- TaNbO5 [Immm, no. 71], P = 1.5 GPa: HSE06 hybrid DFT calculated direct gap E_g,dir 3.416 eV
- WVP2Br2 [P-6m2, no. 187]: DFT (PBEsol) (remark: doubtful) density of states N(E) averaged over approximately E_F ± 0.2 eV 0.832 states/eV per atom
- Mg2SeS [P-4m2, no. 115]: DFT (PBEsol) bulk elastic modulus 53 GPa
- Ni2CoPd [P4/mmm, no. 123]: PET-OMat-S (machine-learned potential) bulk elastic modulus 189 GPa
- LiCuB2Si2 [P-3m1]: PET-OMat-S (machine-learned potential) lowest optical phonon frequency at Γ (imaginary shown as negative) -69.76 1/cm
- gallium phosphide [R-3m, no. 166]: r2SCAN meta-GGA cell length a 3.841 Å, unit cell dimension c 19.11 Å, calculated density 4.111 g cm⁻³, mean NN distance 2.288 Å; vs observed: GaP (zincblende, F-43m): density 4.13 g/cm³ (300 K)
- platinum diselenide, atomically thin sheet, biaxial strain ε_∥ = +0.75%: DFT (PBEsol) strain energy 1.042 meV atom⁻¹, average in-plane stress (tensile positive) 0.708 N/m
- strontium lanthanum gallate [I4mm, no. 107], uniaxial strain ε = +1% along [110]: PBE0@PBE calculated direct gap E_g,dir 6.189 eV
- InAlAsSb [R3m, no. 160]: DFT (PBE) (remark: doubtful: it includes the strain energy of another functional's geometry) enthalpy of formation -0.18 eV per atom
- MnCoNi6 [P4/mmm, no. 123], under biaxial strain of -0.8% in the (001) plane: SevenNet-0 (machine-learned potential) strain energy 0.915 meV atom⁻¹, mean biaxial stress (tension positive) -1.644 GPa
- Ni2Al [P-3m1], +4.5% uniaxial strain along [11-20]: EAM (force field) strain energy 10.53 meV atom⁻¹, applied uniaxial stress (σ > 0 for tension) 7.021 GPa
- SnAsF [P3m1], at 2 GPa: vdW-DF-cx atomic volume 20.2 Å^3/atom
- CaZnCl4, sheet: r²SCAN+D3(BJ) IP 8.30 eV
- TaVS5 [P2/m], at 4 GPa: DFT (PBEsol) maximum first-shell bond length around vanadium 2.620 Å, change in cell volume -7.665 %
- Pd2Ni3 [R-3m, no. 166]: DFT (PBE) magnetic moment per atom 0.53 μB/atom
- Pt3Se4Te2 [P-3m1], P-3m1 order with 67% unlike pairs: r²SCAN+rVV10 (remark: doubtful: it includes the strain energy of another functional's geometry) relative energy E_rel (reference: P3m1 ordering) 3.305 meV atom⁻¹
- 3C-silicon carbide [F-43m, no. 216], +3% (111) biaxial strain, out-of-plane dimension fixed: PET-OMAD-S (machine-learned potential) strain energy 31.16 meV atom⁻¹, mean biaxial stress (tension positive) 15.08 GPa
- Mg3B5C [Amm2, no. 38]: DFT (PBE) enthalpy of formation -0.11 eV per atom
- CoNi4Si10 [Immm, no. 71], under biaxial strain of +1.2% in the (001) plane: GFN1-xTB (tight binding) atomic volume 14.8 Å^3/atom
- ScBi2FeO6 [R3, no. 146], under biaxial strain of +1% in the (0001) plane: PBE+U highest spin magnetic moment among all atomic sites 4.236 μB
- Fe6CoNi [P4/mmm, no. 123]: EAM (force field) elastic stiffness constant C44 116.4 GPa
- Rb2ClBr [P4/mmm, no. 123]: DFT (PBE) lowest optical phonon frequency at Γ (imaginary shown as negative) 39.10 1/cm, direction-averaged optical dielectric constant 2.704, static refractive index n(0) averaged over directions 1.644, extraordinary minus ordinary refractive index -0.006
- WMoS6 [P4mm]: DFT (PBEsol) enthalpy of formation -0.07 eV per atom
- HfPtSi [F-43m]: DFT-LDA bulk elastic modulus 183 GPa